amorphous InGaZnO$_{4}$ with a low mass density of 5.24 g cm⁻³, 11 O atoms (those within 4 Å of the defect) at an O vacancy holding one H (charge +1; as H on metal; the missing O was bonded to 1 In, 1 Ga and 1 Zn; nearest metals Zn at 1.9 Å, In at 2.2 Å, Zn at 2.7 Å, Ga at 2.9 Å and In at 3.2 Å) / r²SCAN (remark: not checked against measurements; a learned potential made the glass; without the cell's charged background, about 0.2 eV higher per unit of positive charge) / mean initial-state O 1s binding-energy shift (relative to the same atoms without the defect) 0.09 eV